## Mo at the Σ5 symmetric tilt grain boundary on the (210) plane with [001] tilt axis in fcc Rh, substituting for Rh 1.9 Å from the boundary plane, one solute atom per 0.81 nm²
r²SCAN results
remark: this method missed its lab check
segregation energy relative to a substitutional site in bulk Rh (negative = favorable segregation): 0.10 eV